First-principles data

With RPBE//rev-vdW-DF2, we obtain for the reaction 3 WOF4(g) + 3 CO(g) → W(s) + 2 WF6(g) + 3 CO2(g) (remark: this method missed its lab check, putting depositions too far uphill) a reaction energy (electronic) of -0.83 eV, a ΔG at 200 °C with each gas at 1 bar of 0.56 eV, a ΔG at 300 °C with each gas at 1 bar of 0.81 eV and a ΔG at 400 °C with each gas at 1 bar of 1.05 eV.
With RPBE//rev-vdW-DF2, we obtain for the reaction Ti(CH3)2Cp2(g) + 18 SiH2Cl2(g) → TiSi2(s) + 16 SiCl2(g) + 12 CH4(g) + 4 HCl(g) (remark: this method missed its lab check, putting depositions too far uphill) a reaction energy (electronic) of 9.42 eV, a ΔG at 200 °C with each gas at 1 bar of 1.03 eV, a ΔG at 300 °C with each gas at 1 bar of -0.90 eV and a ΔG at 400 °C with each gas at 1 bar of -2.80 eV.
With r2SCAN+rVV10//rev-vdW-DF2, we obtain for the reaction Ru(C6H6)(tmm)(g) + 4 CH3CH(CH3)OH(g) → Ru(s) + 4 CH3C(CH2)OH(g) + 5 C2H4(g) (tmm: trimethylenemethane) (remark: this method missed its lab check, putting depositions too far uphill) a reaction energy (electronic) of 4.85 eV, a ΔG at 200 °C with each gas at 1 bar of 1.07 eV, a ΔG at 300 °C with each gas at 1 bar of 0.36 eV and a ΔG at 400 °C with each gas at 1 bar of -0.33 eV.
With RPBE//rev-vdW-DF2, we obtain for the reaction 5 AlH3(N(CH3)3)(g) + ZrBr4(g) → ZrAl3(s) + 2 AlHBr2(g) + 5 N(CH3)3(g) + 13/2 H2(g) (remark: this method missed its lab check, putting depositions too far uphill) a reaction energy (electronic) of -0.67 eV, a ΔG at 200 °C with each gas at 1 bar of -5.40 eV, a ΔG at 300 °C with each gas at 1 bar of -6.31 eV and a ΔG at 400 °C with each gas at 1 bar of -7.22 eV.
With rev-vdW-DF2, we obtain for the net deposition reaction MoI4 (g) + 2 SiH4 (g) -> MoSi2 (s) + 4 H2 (g) + 2 I2 (g) (remark: this method missed its lab check, putting depositions too far uphill) a reaction energy (electronic) of -0.84 eV, a ΔG at 200 °C with each gas at 1 bar of -2.32 eV, a ΔG at 300 °C with each gas at 1 bar of -2.59 eV and a ΔG at 400 °C with each gas at 1 bar of -2.88 eV.
With rev-vdW-DF2, we obtain for the reaction Ti(N(CH3)2)3Cp(g) + N2H4(g) → TiN(s) + CpH(g) + HN(CH3)2(g) + 2 CH3NCH2(g) + 1/2 H2(g) + NH3(g) (remark: this method missed its lab check, putting depositions too far uphill) a reaction energy (electronic) of -0.13 eV, a ΔG at 200 °C with each gas at 1 bar of -3.03 eV, a ΔG at 300 °C with each gas at 1 bar of -3.56 eV and a ΔG at 400 °C with each gas at 1 bar of -4.08 eV.
Calculations on the reaction Ni(CH2CHCH2)Cp(g) + 1/3 HCHO(g) → Ni(s) + 5/3 CpH(g) + 1/3 H2O(g) with r2SCAN+rVV10//rev-vdW-DF2 (remark: this method missed its lab check, putting depositions too far uphill) yield a reaction energy (electronic) of -0.51 eV, a ΔG at 200 °C with each gas at 1 bar of -0.94 eV, a ΔG at 300 °C with each gas at 1 bar of -1.03 eV and a ΔG at 400 °C with each gas at 1 bar of -1.12 eV.
With rev-vdW-DF2, we obtain for the reaction 2 Cu(hfac)(vtms)(g) → Cu(s) + Cu(hfac)2(g) + 2 vtms(g) (hfac: hexafluoroacetylacetonate, vtms: vinyltrimethylsilane, SiC5H12) (remark: this method missed its lab check, putting depositions too far uphill) a reaction energy (electronic) of 0.99 eV, a ΔG at 200 °C with each gas at 1 bar of 0.09 eV, a ΔG at 300 °C with each gas at 1 bar of -0.08 eV and a ΔG at 400 °C with each gas at 1 bar of -0.25 eV.
Calculations on the reaction Ir(hfac)(CO)2(g) + CH3CH2I(g) + 3/2 H2(g) → Ir(s) + 2 CF3CHO(g) + C2H2(g) + 2 CO(g) + CH4(g) + HI(g) (hfac: hexafluoroacetylacetonate) with RPBE//rev-vdW-DF2 (remark: this method missed its lab check, putting depositions too far uphill) yield a reaction energy (electronic) of 3.56 eV, a ΔG at 200 °C with each gas at 1 bar of 0.46 eV, a ΔG at 300 °C with each gas at 1 bar of -0.14 eV and a ΔG at 400 °C with each gas at 1 bar of -0.73 eV.
Calculations on the reaction RhH(PF3)4(g) + 1/4 O2(g) → Rh(cr) + 4 PF3(g) + 1/2 H2O(g) with rev-vdW-DF2 (remark: this method missed its lab check, putting depositions too far uphill) yield a reaction energy (electronic) of 0.68 eV, a ΔG at 200 °C with each gas at 1 bar of -1.92 eV, a ΔG at 300 °C with each gas at 1 bar of -2.43 eV and a ΔG at 400 °C with each gas at 1 bar of -2.92 eV.
With optB88-vdW//rev-vdW-DF2, we obtain for the reaction Co(iPr-amd)2(g) + 9/10 (CH3)3CNH2(g) → Co(s) + 9/10 CH3C(CH2)NH2(g) + 39/10 CH3CH2CH3(g) + 6/5 CHCNH2(g) + 14/5 HCN(g) (iPr-amd: N,N'-diisopropylacetamidinate) (remark: this method missed its lab check, putting depositions too far uphill) a reaction energy (electronic) of 5.59 eV, a ΔG at 200 °C with each gas at 1 bar of -0.65 eV, a ΔG at 300 °C with each gas at 1 bar of -1.83 eV and a ΔG at 400 °C with each gas at 1 bar of -3.00 eV.
Calculations on the reaction MoCp2Cl2(g) + 1/2 Si2H6(g) → Mo(s) + 2 CpH(g) + SiCl2(g) + 1/2 H2(g) with r2SCAN+rVV10//rev-vdW-DF2 (remark: this method missed its lab check, putting depositions too far uphill) yield a reaction energy (electronic) of 1.39 eV, a ΔG at 200 °C with each gas at 1 bar of -0.25 eV, a ΔG at 300 °C with each gas at 1 bar of -0.58 eV and a ΔG at 400 °C with each gas at 1 bar of -0.90 eV.